First-principles data

PBEsol on HSE06 geometries predicts that an iron–vacancy defect pair (Fe_Ga–V_N) in wurtzite GaN (space group No. 186) (charge 0, spin 2, about Cs symmetry, nucleus: Ga with 4 N at 1.95 Å, 3.22 Å from the atom with the most spin) has an e²qQ/h for ⁶⁹Ga of -3.60 MHz and a net unpaired spin inside the atomic Voronoi polyhedron of 0.011 electrons.

PBEsol on HSE06 geometries predicts that a zinc-on-gallium antisite defect (Zn_Ga) in InGaZnO₄ (space group No. 10) (Ga and Zn ordered in rows, charge 0, spin 1/2, about Cs symmetry, nucleus: Ga with 5 O at 1.88 to 2.00 Å, 1.94 Å from the atom with the most spin) has an e²qQ/h for ⁶⁹Ga of 16.1 MHz and a net unpaired spin inside the atomic Voronoi polyhedron of -0.005 electrons.